First-principles data

DFT (r2SCAN) predicts that the point defect Sn<sub>Si</sub> in silicon carbodiimide nitride (#41) has a distance from the Sn atom to its nearest neighbour, N (charge 0) of 1.99 Å, a displacement of the Sn atom from the lattice site (charge 0) of 0.27 Å, a distance from the Sn atom to its nearest neighbour, N (charge -2) of 2.19 Å and a displacement of the Sn atom from the lattice site (charge -2) of 0.81 Å.